DFT results

crystal	symmetry	method	result
Sr2NiPt3Ga4	P-4m2	r²SCAN	Ni 3d PDOS per atom integrated over occupied states 9.0; occupied Ni 3d band center relative to the Fermi level -1.64 eV; Pt 5d PDOS per atom integrated over occupied states 9.1; occupied Pt 5d band center relative to the Fermi level -3.61 eV; Ga 4s PDOS per atom integrated over occupied states 1.3; occupied Ga 4s band center relative to the Fermi level -6.68 eV
CaPt7Bi2P2	I4/mmm	r²SCAN	Pt 5d PDOS per atom integrated over occupied states 9.0; occupied Pt 5d band center relative to the Fermi level -3.43 eV; Bi 6s PDOS per atom integrated over occupied states 1.9; occupied Bi 6s band center relative to the Fermi level -10.95 eV; Bi 6p PDOS per atom integrated over occupied states 3.0; occupied Bi 6p band center relative to the Fermi level -3.36 eV
CuTa2O6	P-1	r²SCAN+U	Cu 3d PDOS per atom integrated over occupied states 9.2; barycentre of the filled part of the Cu 3d band referenced to the valence band edge E_v -3.08 eV; Ta 5d PDOS per atom integrated over occupied states 2.4; barycentre of the filled part of the Ta 5d band referenced to the valence band edge E_v -3.90 eV; O 2p PDOS per atom integrated over occupied states 4.9; barycentre of the filled part of the O 2p band referenced to the valence band edge E_v -2.75 eV
BaFe2(PO4)2	P1	r²SCAN+U	Ba 5p PDOS per atom integrated over occupied states 6.0; barycentre of the filled part of the Ba 5p band referenced to the valence band edge E_v -11.79 eV; Fe 3d PDOS per atom integrated over occupied states 6.2; barycentre of the filled part of the Fe 3d band referenced to the valence band edge E_v -3.44 eV; P 3p PDOS per atom integrated over occupied states 1.1; barycentre of the filled part of the P 3p band referenced to the valence band edge E_v -6.57 eV
MnPtZn2	Fm-3m	r²SCAN	Mn 3d PDOS per atom integrated over occupied states 5.7; occupied Mn 3d band center relative to the Fermi level -3.29 eV; Pt 5d PDOS per atom integrated over occupied states 9.3; occupied Pt 5d band center relative to the Fermi level -3.68 eV; Zn 3d PDOS per atom integrated over occupied states 10; occupied Zn 3d band center relative to the Fermi level -7.62 eV
YSc6Zr	P-6m2	r²SCAN	Y 4d PDOS per atom integrated over occupied states 2.4; occupied Y 4d band center relative to the Fermi level -1.12 eV; Sc 3d PDOS per atom integrated over occupied states 1.8; occupied Sc 3d band center relative to the Fermi level -0.91 eV; Zr 4d PDOS per atom integrated over occupied states 3.2; occupied Zr 4d band center relative to the Fermi level -0.99 eV
PdAu2Te4	Imma	r²SCAN+rVV10	Te 5p PDOS per atom integrated over occupied states 4.2; occupied Te 5p band center relative to the Fermi level -3.30 eV
Cs2AgScI6	Fm-3m	r²SCAN+rVV10	Cs 5p PDOS per atom integrated over occupied states 6.0; barycentre of the filled part of the Cs 5p band referenced to the valence band edge E_v -7.52 eV; Ag 4d PDOS per atom integrated over occupied states 9.9; barycentre of the filled part of the Ag 4d band referenced to the valence band edge E_v -2.77 eV; Sc 3d PDOS per atom integrated over occupied states 1.6; I 5p PDOS per atom integrated over occupied states 5.5